Within r2SCAN+rVV10, TaZr₂N₃ in I4/mmm (+3% uniaxial strain along [100]) is found to have a near-Fermi-level density of states (DOS, window half-width ≈ 0.2 eV) of 0.365 states/eV per atom.
Within PBEsol, calcite-type ferrous carbonate is found to have a near-Fermi-level density of states (DOS, window half-width ≈ 0.2 eV) of 0.902 states/eV per atom, an electron spin polarization in an energy window around EF of -100 % and a maximum spin magnetic moment on a single atom of 3.587 μ_B. In experiments on it, the ordered moment is 5 μB (calcite type, for Fe, neutron diffraction).
Within rSCAN, TaMoN in I4̄m2 (remark: doubtful) is found to have a near-Fermi-level density of states (DOS, window half-width ≈ 0.2 eV) of 0.246 states/eV per atom.
TaZrSe₄ in P2/m was studied in r2SCAN+D3(BJ), where its near-Fermi-level density of states (DOS, window half-width ≈ 0.2 eV) equals 0.367 states/eV per atom.
Within PBEsol, CoCuAl₂ in P4/mmm (at 10 GPa) is found to have a near-Fermi-level density of states (DOS, window half-width ≈ 0.2 eV) of 0.448 states/eV per atom.
Within PBEsol, CuBe₄As₃ in P6̄m2 is found to have a near-Fermi-level density of states (DOS, window half-width ≈ 0.2 eV) of 0.330 states/eV per atom.
Within WC, PtPd₃ in R3̄m is found to have a near-Fermi-level density of states (DOS, window half-width ≈ 0.2 eV) of 1.958 states/eV per atom and a ⟨vF⟩ of 3.050 10⁵ m/s.
WC-type molybdenum mononitride in P6̄m2 (-3% biaxial strain in the (10-10) plane, other dimensions held) was studied in PBE, where its near-Fermi-level density of states (DOS, window half-width ≈ 0.2 eV) equals 0.507 states/eV per atom, its ⟨vF⟩ equals 6.565 10⁵ m/s, its strain energy Es equals 55.23 meV per atom and its mean in-plane normal stress in the tension-positive convention equals -30.78 GPa.
Within LAK, TaSiC2 in Pmm2 is found to have a near-Fermi-level density of states (DOS, window half-width ≈ 0.2 eV) of 0.288 states/eV per atom and a ⟨vF⟩ of 4.150 10⁵ m/s.
TaVRe in Imma (+1% uniaxial strain along [001]) was studied in PBE, where its near-Fermi-level density of states (DOS, window half-width ≈ 0.2 eV) equals 0.906 states/eV per atom.
isoferroplatinum (Pt₃Fe) was studied in PW91, where its near-Fermi-level density of states (DOS, window half-width ≈ 0.2 eV) equals 0.988 states/eV per atom, its ⟨vF⟩ equals 3.315 10⁵ m/s, its electron spin polarization in an energy window around EF equals -31.93 % and its maximum spin magnetic moment on a single atom equals 3.313 μ_B. In the lab, it shows an ordered moment of 3.3 μB (for Fe).
Within revTPSS, Ca2TiNbO6 in P4/mmm (on the lattice of Pb2TiNbO6) is found to have a near-Fermi-level density of states (DOS, window half-width ≈ 0.2 eV) of 0.208 states/eV per atom.
Within PBE, W3Ge2Si4 in Cm (at 2 GPa) is found to have a near-Fermi-level density of states (DOS, window half-width ≈ 0.2 eV) of 0.140 states/eV per atom.
Within PBEsol, Al₄N₃P in P3m1 is found to have a near-Fermi-level density of states (DOS, window half-width ≈ 0.2 eV) of 0.064 states/eV per atom, a Hill-averaged shear modulus GH of 71.83 GPa, an E_Hill of 186.0 GPa, an elastic modulus C11 of 249.5 GPa, an elastic modulus C12 of 97.27 GPa and an elastic modulus C13 of 97.95 GPa.
Within PBEsol, L12 TaRh₃ in Pm3̄m is found to have a near-Fermi-level density of states (DOS, window half-width ≈ 0.2 eV) of 0.522 states/eV per atom and a ⟨vF⟩ of 5.349 10⁵ m/s.
Within r2SCAN, Nb2WGe6 in C222 is found to have a near-Fermi-level density of states (DOS, window half-width ≈ 0.2 eV) of 0.299 states/eV per atom.
HfTaSnS6 in P3m1 (at 3 GPa) was studied in PBE, where its near-Fermi-level density of states (DOS, window half-width ≈ 0.2 eV) equals 0.250 states/eV per atom.
Within PBE, a free-standing 2D crystal of RuFeCSe (on the lattice of RuFeCTe) is found to have a near-Fermi-level density of states (DOS, window half-width ≈ 0.2 eV) of 0.889 states/eV per atom, an electron spin polarization in an energy window around EF of -46.45 % and a maximum spin magnetic moment on a single atom of 1.423 μ_B.
Within PBE, Cu₂TlTe₂ in I4/mmm is found to have a near-Fermi-level density of states (DOS, window half-width ≈ 0.2 eV) of 0.350 states/eV per atom.
ordered Hf₀.₂Zr₀.₈N in I4/m (+2.4% biaxial strain in the (100) plane) was studied in PBE, where its near-Fermi-level density of states (DOS, window half-width ≈ 0.2 eV) equals 0.341 states/eV per atom, its strain energy Es equals 20.57 meV per atom and its mean in-plane normal stress in the tension-positive convention equals 11.33 GPa.
Within PBEsol, CsCl-type MgPd in Pm-3m is found to have a near-Fermi-level density of states (DOS, window half-width ≈ 0.2 eV) of 0.451 states/eV per atom.
Within LDA, CoFe in P6̄m2 is found to have a near-Fermi-level density of states (DOS, window half-width ≈ 0.2 eV) of 1.702 states/eV per atom, a ⟨vF⟩ of 2.598 10⁵ m/s, a Hill-averaged shear modulus GH of 166.7 GPa, an E_Hill of 428.1 GPa, an elastic modulus C11 of 587.3 GPa and an elastic modulus C12 of 209.0 GPa.
Within PBEsol, PtNiGeSi in Pmn2₁ (+3% uniaxial strain along [010]) is found to have a near-Fermi-level density of states (DOS, window half-width ≈ 0.2 eV) of 0.300 states/eV per atom, a strain energy Es of 3.872 meV per atom and a uniaxial stress (+ tensile, − compressive) of 3.274 GPa.
WNbS₂Se₂ in P3m1 (+2.4% biaxial strain in the (0001) plane) was studied in r2SCAN, where its near-Fermi-level density of states (DOS, window half-width ≈ 0.2 eV) equals 0.479 states/eV per atom.